Simulation summary

Formula	Space group	Method	DOS near E<sub>F</sub> (about ±0.2 eV) [states/eV per atom]	Average Fermi velocity [10⁵ m/s]	Drude plasma energy ħω_p averaged over directions [eV]	Direction-averaged ρλ [10⁻¹⁶ Ω m²]
TaNbRuCu	P2/m	WC	0.774	4.605	5.918	7.808